Simulation summary

Calculations on Mo3S8W [Pmm2, #25] (biaxially strained by +2.4% in the (001) plane) with PBE+D3(BJ) yield a longest center-to-vertex distance in the Mo coordination polyhedron of 2.416 Å and a relative change in the (001) interplanar spacing of -0.648 %.